{"formula": "Cs4Te2Se3S", "sg": "No. 1", "xc": "r2SCAN+rVV10", "density [g/cm³]": 4.64, "energy above competing phases [meV/atom]": 2, "cohesive energy [eV/atom]": 2.97}
{"formula": "MgCu2Ge", "sg": "No. 62", "xc": "DFT (r2SCAN)", "density [g/cm³]": 6.17, "energy above competing phases [meV/atom]": 72, "cohesive energy [eV/atom]": 3.43, "states at Fermi level [per eV per atom]": 0.18}
{"formula": "Sr2Bi2ZnTi3O12", "sg": "No. 146", "xc": "DFT (r2SCAN)", "density [g/cm³]": 6.63, "energy above competing phases [meV/atom]": 33, "cohesive energy [eV/atom]": 5.58}
{"formula": "TlBi", "sg": "No. 187", "xc": "r2SCAN+rVV10", "density [g/cm³]": 10.92, "cohesive energy [eV/atom]": 2.36, "states at Fermi level [per eV per atom]": 0.638}
{"formula": "TmMgS2", "sg": "No. 227", "xc": "DFT (r2SCAN)", "density [g/cm³]": 5.71, "energy above competing phases [meV/atom]": 128, "states at Fermi level [per eV per atom]": 0.32}
{"formula": "AlSbSe3", "sg": "Cmc21", "xc": "rev-vdW-DF2", "density [g/cm³]": 4.63, "energy above competing phases [meV/atom]": 29}
{"formula": "LiTi6C5O2", "sg": "No. 160", "xc": "DFT (r2SCAN)", "density [g/cm³]": 4.55, "energy above competing phases [meV/atom]": 13, "cohesive energy [eV/atom]": 6.78, "states at Fermi level [per eV per atom]": 0.14}
{"formula": "WSb2O6", "sg": "No. 42", "xc": "DFT (r2SCAN)", "density [g/cm³]": 6.81, "energy above competing phases [meV/atom]": 17, "cohesive energy [eV/atom]": 5.16, "experimental value": "WSb2O6 (tungstibite, P21212): density = 6.9 g/cm³ (single crystal)"}
{"formula": "Mg4VO5", "sg": "No. 139", "xc": "r2SCAN+U", "density [g/cm³]": 3.99, "energy above competing phases [meV/atom]": 9}
{"formula": "LaTe3", "sg": "Cmcm", "xc": "r2SCAN+rVV10", "density [g/cm³]": 6.67, "energy above competing phases [meV/atom]": -13, "cohesive energy [eV/atom]": 4.16, "states at Fermi level [per eV per atom]": 0.20, "experimental value": "density = 6.88 g/cm³ (orthorhombic (pseudotetragonal))"}
{"formula": "CaHf(BO3)2", "sg": "No. 148", "xc": "DFT (r2SCAN)", "density [g/cm³]": 4.98, "energy above competing phases [meV/atom]": -4, "cohesive energy [eV/atom]": 6.97}
{"formula": "HfSiTe", "sg": "No. 129", "xc": "r2SCAN+rVV10", "density [g/cm³]": 8.35, "energy above competing phases [meV/atom]": -23, "cohesive energy [eV/atom]": 5.48, "states at Fermi level [per eV per atom]": 0.21, "experimental value": "density = 8.47 g/cm³ (calculated from lattice parameters)"}
{"formula": "ordered Hf0.5Zr0.5Ga3", "sg": "No. 107", "xc": "DFT-PBEsol", "density [g/cm³]": 8.61, "energy above competing phases [meV/atom]": -1, "states at Fermi level [per eV per atom]": 0.24}
{"formula": "beta-Hg(IO3)2", "xc": "r2SCAN+rVV10", "density [g/cm³]": 6.93, "energy above competing phases [meV/atom]": 17, "cohesive energy [eV/atom]": 2.69}
{"formula": "CaRuO4", "sg": "No. 60", "xc": "DFT (r2SCAN)", "density [g/cm³]": 4.32, "energy above competing phases [meV/atom]": 3, "cohesive energy [eV/atom]": 5.11}
{"formula": "TlIn2Bi", "sg": "No. 123", "xc": "DFT (r2SCAN)", "density [g/cm³]": 9.11, "cohesive energy [eV/atom]": 2.26, "states at Fermi level [per eV per atom]": 0.456}
{"formula": "Ni2SnAs", "sg": "P-6m2", "xc": "DFT (r2SCAN)", "density [g/cm³]": 8.34, "energy above competing phases [meV/atom]": 44, "cohesive energy [eV/atom]": 4.10, "states at Fermi level [per eV per atom]": 0.59}
{"formula": "NiCrO4", "sg": "No. 63", "xc": "DFT (r2SCAN)", "density [g/cm³]": 4.27, "energy above competing phases [meV/atom]": -91, "cohesive energy [eV/atom]": 4.90}
{"formula": "Ba3MgNb2O9", "sg": "P-3m1", "xc": "DFT (r2SCAN)", "density [g/cm³]": 6.18, "energy above competing phases [meV/atom]": -58, "cohesive energy [eV/atom]": 6.30, "experimental value": "density = 6.211 g/cm³ (hexagonal perovskite, ceramic, X-ray density)"}
{"formula": "Hf2HgC", "sg": "No. 166", "xc": "DFT (r2SCAN)", "density [g/cm³]": 13.75, "energy above competing phases [meV/atom]": -31, "cohesive energy [eV/atom]": 5.92, "states at Fermi level [per eV per atom]": 0.43}
{"formula": "B2 NiAl", "sg": "Pm-3m", "xc": "DFT (r2SCAN)", "density [g/cm³]": 6.08, "energy above competing phases [meV/atom]": -58, "cohesive energy [eV/atom]": 4.79, "states at Fermi level [per eV per atom]": 0.39, "experimental value": "density = 5.91 g/cm³ (CsCl type (B2), theoretical density)"}
{"formula": "K3NbO4", "sg": "No. 13", "xc": "r2SCAN+rVV10", "density [g/cm³]": 3.61, "energy above competing phases [meV/atom]": 57, "cohesive energy [eV/atom]": 4.99}
{"formula": "Fe3Se", "sg": "Pmmn", "xc": "DFT (r2SCAN)", "density [g/cm³]": 6.49, "energy above competing phases [meV/atom]": 102, "cohesive energy [eV/atom]": 4.23, "states at Fermi level [per eV per atom]": 0.52}
{"formula": "ordered Hf0.5Zr0.5N", "sg": "No. 166", "xc": "DFT (r2SCAN)", "density [g/cm³]": 10.44, "energy above competing phases [meV/atom]": 50, "cohesive energy [eV/atom]": 7.33, "states at Fermi level [per eV per atom]": 0.31}
{"formula": "Zn2CoMn9N12", "sg": "No. 164", "xc": "DFT (r2SCAN)", "density [g/cm³]": 6.51, "energy above competing phases [meV/atom]": 56, "cohesive energy [eV/atom]": 4.32, "states at Fermi level [per eV per atom]": 0.20}
{"formula": "PaNbO5", "sg": "No. 62", "case": "spin polarisation off", "xc": "DFT (r2SCAN)", "density [g/cm³]": 6.74, "cohesive energy [eV/atom]": 7.24}
{"formula": "ZnNiPt2O4", "sg": "No. 22", "xc": "r2SCAN+U", "density [g/cm³]": 9.91}
{"formula": "In3SiS4", "sg": "I-43m", "xc": "DFT (r2SCAN)", "density [g/cm³]": 4.38, "energy above competing phases [meV/atom]": 208, "cohesive energy [eV/atom]": 3.42, "states at Fermi level [per eV per atom]": 0.36}
{"formula": "MgSn(BO3)2", "sg": "R-3", "xc": "DFT (r2SCAN)", "density [g/cm³]": 4.51, "energy above competing phases [meV/atom]": -22, "cohesive energy [eV/atom]": 5.95}
{"formula": "ternary skutterudite Ge3Ir2Se3", "sg": "R-3", "xc": "r2SCAN+rVV10", "density [g/cm³]": 8.82, "energy above competing phases [meV/atom]": -76, "cohesive energy [eV/atom]": 4.95, "experimental value": "IrGe1.5Se1.5 (alloy, skutterudite-type): density = 8.89 g/cm³ (298 K, X-ray diffraction)"}
{"formula": "Sc3InO6", "sg": "No. 73", "xc": "DFT (r2SCAN)", "density [g/cm³]": 4.70, "energy above competing phases [meV/atom]": 26, "cohesive energy [eV/atom]": 6.48}
{"formula": "Cd2ZnI6", "sg": "No. 14", "xc": "DFT (r2SCAN)", "density [g/cm³]": 5.01, "energy above competing phases [meV/atom]": 3, "cohesive energy [eV/atom]": 1.96}